DFT results

r2SCAN gives AlOF (Cmmm) a magnetic moment per atom of 0.00 Bohr magnetons per atom. r2SCAN gives Ga<sub>2</sub>SnSe<sub>3</sub> (No. 156) a magnetic moment per atom of 0.00 Bohr magnetons per atom. HSE06 predicts that Na<sub>2</sub>MgCd<sub>3</sub>Al<sub>2</sub>Te<sub>8</sub> (No. 1) has a magnetic moment per atom of 0.00 Bohr magnetons per atom. r²SCAN+U predicts that Ba<sub>10</sub>Mg<sub>2</sub>Al<sub>2</sub>OsTa<sub>2</sub>W<sub>3</sub>O<sub>30</sub> (No. 71) has a magnetic moment per atom of 0.00 Bohr magnetons per atom. HSE06 predicts that chalcopyrite ZnSiAs2 (I-42d) has a magnetic moment per atom of 0.00 Bohr magnetons per atom. r2SCAN predicts that Bi<sub>2</sub>Ta<sub>8</sub>O<sub>7</sub> (No. 139) has a magnetic moment per atom of 0.00 Bohr magnetons per atom. r²SCAN+rVV10 predicts that Hf(TeO<sub>3</sub>)<sub>2</sub> (No. 148) has a magnetic moment per atom of 0.00 Bohr magnetons per atom. r2SCAN predicts that NiGa<sub>12</sub>O<sub>19</sub> (No. 148) (remark: the magnetic order is undecided) has a magnetic moment per atom of 0.06 Bohr magnetons per atom. HSE06 gives AgAs<sub>2</sub> (No. 14) a magnetic moment per atom of 0.00 Bohr magnetons per atom. r2SCAN gives LiNdO2 (P21/c) (remark: 4f moments left out) a magnetic moment per atom of 0.00 Bohr magnetons per atom. r2SCAN gives DyCoGa<sub>5</sub> (No. 123) (remark: 4f moments left out) a magnetic moment per atom of 0.00 Bohr magnetons per atom. HSE06+D3 predicts that (SF<sub>3</sub>)(BF<sub>4</sub>) (No. 81) has a magnetic moment per atom of 0.00 Bohr magnetons per atom. r2SCAN gives YB<sub>2</sub>C (No. 55) a magnetic moment per atom of 0.00 Bohr magnetons per atom. r²SCAN+U predicts that spinel MnFe<sub>2</sub>O<sub>4</sub> (No. 227) has a magnetic moment per atom of 0.71 Bohr magnetons per atom. Measurements on it find a saturation moment per atom of 0.714 μB (extrapolated to 0 K). PBEsol predicts that NbP<sub>2</sub> (No. 12) has a magnetic moment per atom of 0.00 Bohr magnetons per atom. r²SCAN+rVV10 gives LiBaMgInTe3 (R3m) a magnetic moment per atom of 0.00 Bohr magnetons per atom. r2SCAN predicts that In<sub>4</sub>S<sub>5</sub> (No. 166) has a magnetic moment per atom of 0.00 Bohr magnetons per atom. r2SCAN gives TlAuS (No. 51) a magnetic moment per atom of 0.00 Bohr magnetons per atom. r2SCAN gives SnGeSe<sub>2</sub> (No. 8) a magnetic moment per atom of 0.00 Bohr magnetons per atom. r2SCAN gives Mg<sub>3</sub>BeS<sub>4</sub> (No. 121) a magnetic moment per atom of 0.00 Bohr magnetons per atom. r2SCAN predicts that VBe2C2 (P63/mmc) (remark: the magnetic order is undecided) has a magnetic moment per atom of 0.16 Bohr magnetons per atom. r²SCAN+rVV10 gives AuMo3Te3 (P63/m) a magnetic moment per atom of 0.00 Bohr magnetons per atom. r2SCAN predicts that Ti<sub>2</sub>V<sub>2</sub>C<sub>3</sub> (No. 65) has a magnetic moment per atom of 0.00 Bohr magnetons per atom. r²SCAN+rVV10 gives Ba<sub>2</sub>CdTe<sub>4</sub> (No. 7) a magnetic moment per atom of 0.00 Bohr magnetons per atom.